{"compound": "ordered MgIn0.5Al0.5", "space_group": "R-3m, no. 166", "method": "DFT (r2SCAN)", "volume-normalized absorption cross section of a small nanosphere in water (400–700 nm) [μm²/μm³]": 5.9, "volume-normalized absorption cross section of a small nanosphere in water (700–1350 nm) [μm²/μm³]": 1.9}